Simulation summary

AlCo2Fe2 (R-3m, rhombohedral) | DFT-r2SCAN | free-carrier plasma frequency 6.37 eV | rms band velocity at the Fermi level 6.65 ×10⁵ m/s | ρ0 × λ 9.63 ×10⁻¹⁶ Ω m² | minimum plasma frequency 6.02 eV | Drude plasma energy (maximum over directions) 6.53 eV | ρ × λ (best axis) 8.91 ×10⁻¹⁶ Ω m²